RbCrSe2 (I-4m2) was studied in r2SCAN, where its bulk modulus K equals 31 GPa. Cs2TeCl2Br4 (I4/mmm) was studied in r2SCAN, where its bulk modulus K equals 12 GPa.